Simulation summary

compound	space group	functional	formation energy [eV per atom]
Y₃GaInN₅	Imm2, #44	DFT-PBEsol	-1.00